DFT results

Within HSE06 (partly with r2SCAN force constants) + T-matrix and Boltzmann transport, a Sr-on-Ga substitution in monoclinic gallia (octahedral Ga site, -1 charge state, free-carrier scattering neglected, defect concentration 1×10²⁰ cm⁻³) (remark: the same calculation in r2SCAN missed its lab check on dopants that give free carriers; the defect's scattering is probably a little low; the longest shear waves are probably too slow) is found to have a mean phonon-defect scattering rate from the force-constant change alone (1 THz) of 0.53 ns⁻¹.
A Co-on-C substitution in 3C-carborundum (off-site Co (Co_i-vacancy-like), q = +2, spin moment 1 μ_B per defect, n_def = 1×10²⁰ cm⁻³, carrier scattering not included) was studied in r2SCAN + T-matrix and Boltzmann transport (remark: this method missed its lab check on dopants that give free carriers; the defect's scattering is probably a little low; leaves out scattering by the defect's spin or reorientation; rough, as a distortion around the defect is nearly unstable), where its mean phonon-defect scattering rate from the force-constant change alone (2 THz) equals 2.4 ns⁻¹, its mean phonon-defect scattering rate from the force-constant change alone (3 THz) equals 58 ns⁻¹, its mean phonon-defect scattering rate from the force-constant change alone (4 THz) equals 190 ns⁻¹, its mean phonon-defect scattering rate from the force-constant change alone (6 THz) equals 130 ns⁻¹, its mean phonon-defect scattering rate from the force-constant change alone (8 THz) equals 150 ns⁻¹ and its mean phonon-defect scattering rate from the force-constant change alone (12 THz) equals 130 ns⁻¹.
Within HSE06 (partly with r2SCAN force constants) + T-matrix and Boltzmann transport, As at an interstitial site in zinc-blende gallium monophosphide (net charge -1 per defect, number density 1 x 10^20/cm^3, scattering by free charge carriers excluded) (remark: the same calculation in r2SCAN missed its lab check on dopants that give free carriers; the defect's scattering is probably a little low; from a small supercell, whose images affect the defect strongly) is found to have a mean phonon-defect scattering rate from the force-constant change alone (0.5 THz) of 0.12 ns⁻¹, a mean phonon-defect scattering rate from the force-constant change alone (1 THz) of 2.9 ns⁻¹, a mean phonon-defect scattering rate from the force-constant change alone (1.5 THz) of 41 ns⁻¹, a mean phonon-defect scattering rate from the force-constant change alone (2 THz) of 140 ns⁻¹ and a mean phonon-defect scattering rate from the force-constant change alone (3 THz) of 92 ns⁻¹.
Within PBEsol (partly with r2SCAN force constants) + T-matrix and Boltzmann transport, Cl at an interstitial site in ZB gallium monoarsenide (net charge +1 per defect, number density 1 x 10^20/cm^3, scattering by free charge carriers excluded) (remark: the same calculation in r2SCAN missed its lab check on dopants that give free carriers; the defect's scattering is probably a little low; from a small supercell, whose images affect the defect strongly; rough, as an atom is too loosely held to be harmonic) is found to have a mean phonon-defect scattering rate from the force-constant change alone (0.5 THz) of 0.035 ns⁻¹, a mean phonon-defect scattering rate from the force-constant change alone (1 THz) of 1.2 ns⁻¹, a mean phonon-defect scattering rate from the force-constant change alone (1.5 THz) of 60 ns⁻¹, a mean phonon-defect scattering rate from the force-constant change alone (2 THz) of 66 ns⁻¹, a mean phonon-defect scattering rate from the force-constant change alone (3 THz) of 50 ns⁻¹ and a mean phonon-defect scattering rate from the force-constant change alone (4 THz) of 29 ns⁻¹.
Within PBEsol (partly with r2SCAN force constants) + T-matrix and Boltzmann transport, B on O's site in wurtzite ZnO (P63mc) (charge +3, B relaxed off the site, like an interstitial beside a vacancy, no free-carrier scattering, 1e20 defects/cm³) (remark: the same calculation in r2SCAN missed its lab check on dopants that give free carriers; the defect's scattering is probably a little low; from a small supercell, whose images affect the defect strongly; the longest shear waves are probably too slow; the force constants are rough) is found to have a mean phonon-defect scattering rate from the force-constant change alone (0.5 THz) of 0.30 ns⁻¹ and a mean phonon-defect scattering rate from the force-constant change alone (1 THz) of 4.7 ns⁻¹.
Within HSE06 (partly with r2SCAN force constants) + T-matrix and Boltzmann transport, interstitial Ni in bixbyite In2O3 (Ia-3) (charge +4, no free-carrier scattering, 1e20 defects/cm³) (remark: the same calculation in r2SCAN missed its lab check on dopants that give free carriers; the defect's scattering is probably a little low) is found to have a mean phonon-defect scattering rate from the force-constant change alone (0.5 THz) of 0.50 ns⁻¹, a mean phonon-defect scattering rate from the force-constant change alone (1 THz) of 8.0 ns⁻¹, a mean phonon-defect scattering rate from the force-constant change alone (1.5 THz) of 42 ns⁻¹, a mean phonon-defect scattering rate from the force-constant change alone (2 THz) of 160 ns⁻¹, a mean phonon-defect scattering rate from the force-constant change alone (3 THz) of 190 ns⁻¹ and a mean phonon-defect scattering rate from the force-constant change alone (4 THz) of 200 ns⁻¹.
Within PBEsol (partly with r2SCAN force constants) + T-matrix and Boltzmann transport, Fe at an interstitial site in diamond (carbon) (net charge +2 per defect, number density 1 x 10^20/cm^3, scattering by free charge carriers excluded) (remark: the same calculation in r2SCAN missed its lab check on dopants that give free carriers; from a small supercell, whose images affect the defect strongly) is found to have a mean phonon-defect scattering rate from the force-constant change alone (4 THz) of 6.4 ns⁻¹, a mean phonon-defect scattering rate from the force-constant change alone (6 THz) of 75 ns⁻¹, a mean phonon-defect scattering rate from the force-constant change alone (8 THz) of 500 ns⁻¹, a mean phonon-defect scattering rate from the force-constant change alone (12 THz) of 180 ns⁻¹, a mean phonon-defect scattering rate from the force-constant change alone (16 THz) of 220 ns⁻¹ and a mean phonon-defect scattering rate from the force-constant change alone (24 THz) of 190 ns⁻¹.
Within HSE06 (partly with r2SCAN force constants) + T-matrix and Boltzmann transport, a Bi-on-Al substitution in α-aluminium oxide (No. 167) (net charge +2 per defect, number density 1 x 10^20/cm^3, scattering by free charge carriers excluded) (remark: the same calculation in r2SCAN missed its lab check on dopants that give free carriers; the defect's scattering is probably a little low) is found to have a mean phonon-defect scattering rate from the force-constant change alone (2 THz) of 0.45 ns⁻¹, a mean phonon-defect scattering rate from the force-constant change alone (3 THz) of 2.4 ns⁻¹, a mean phonon-defect scattering rate from the force-constant change alone (4 THz) of 8.5 ns⁻¹, a mean phonon-defect scattering rate from the force-constant change alone (6 THz) of 65 ns⁻¹, a mean phonon-defect scattering rate from the force-constant change alone (8 THz) of 130 ns⁻¹ and a mean phonon-defect scattering rate from the force-constant change alone (12 THz) of 170 ns⁻¹.